## gaseous OsO, name: osmium monoxide
ωB97M-V//ωB97X-D3(BJ) results
Os 6s share of the extra electron's orbital in the relaxed anion: 79 %
Os 5d share of the extra electron's orbital in the relaxed anion: 15 %
share of the extra electron's orbital in the relaxed anion that lies outside the free atoms' occupied shells: 4 %
root-mean-square radius of the extra electron's orbital in the relaxed anion: 1.9 Å